DFT results

compound	symmetry	case	theory	result
scheelite scandium vanadate	-	(0 0 1) facet, 5.3 Å thick film	HSE06	mean nearest-neighbor separation 1.759 Å; slab thickness d between the centres of the outermost atoms 4.433 Å; closest atom–atom distance 1.668 Å
Al3B2P4As	Cm	(010) surface, 5.3 Å film	HSE06	mean nearest-neighbor separation 2.090 Å; slab thickness d between the centres of the outermost atoms 4.325 Å; closest atom–atom distance 1.926 Å
half-Heusler LuPtSb	-	(1 1 0) facet, 9.1 Å thick film	PBEsol	mean nearest-neighbor separation 2.715 Å; slab thickness d between the centres of the outermost atoms 7.136 Å; closest atom–atom distance 2.639 Å
Mg5Sc3	I4/mmm, #139	(1 0 0) facet, 5.0 Å thick film	r²SCAN	mean nearest-neighbor separation 3.020 Å; slab thickness d between the centres of the outermost atoms 3.323 Å; closest atom–atom distance 2.964 Å
CuHgSI	Pna21, #33	(0 1 0) facet, 12.5 Å thick film	r²SCAN	mean nearest-neighbor separation 2.377 Å; slab thickness d between the centres of the outermost atoms 11.04 Å; closest atom–atom distance 2.193 Å
NiFe	-	(110)-cut slab, ~9 Å thick ({100} of the parent cubic lattice), outermost Fe replaced by Co	PBEsol	mean nearest-neighbor separation 2.411 Å; thickness d from the bottommost to the topmost atom 6.812 Å; nearest-neighbour distance from a substitution site to the rest of the slab 2.385 Å
HfZrAg	P4/mmm, #123	(1 1 0) facet, 9.0 Å thick film	r²SCAN	mean nearest-neighbor separation 2.911 Å; slab thickness d between the centres of the outermost atoms 6.785 Å; closest atom–atom distance 2.882 Å
LaRhPdP2	P4/nmm, #129	(1 0 0) facet, 6.3 Å thick film	r²SCAN	mean nearest-neighbor separation 2.506 Å; slab thickness d between the centres of the outermost atoms 4.588 Å; closest atom–atom distance 2.277 Å
SrCo2Ga5	Immm, #71	(1 0 0) facet, 9.9 Å thick film	r²SCAN	mean nearest-neighbor separation 2.454 Å; slab thickness d between the centres of the outermost atoms 8.126 Å; closest atom–atom distance 2.262 Å
molybdenum digermanide	P6222, #180	(0001) facet, 6.7 Å thick film	r²SCAN	mean nearest-neighbor separation 2.562 Å; slab thickness d between the centres of the outermost atoms 4.694 Å; closest atom–atom distance 2.500 Å
barium nickelate	P63mc, #186	(11-20) facet, 5.6 Å thick film	PBEsol	mean nearest-neighbor separation 1.998 Å; slab thickness d between the centres of the outermost atoms 4.749 Å; closest atom–atom distance 1.816 Å
RhIn2	P-62m	(10-10) surface, 12.8 Å film	r²SCAN	mean nearest-neighbor separation 2.714 Å; slab thickness d between the centres of the outermost atoms 11.26 Å; closest atom–atom distance 2.651 Å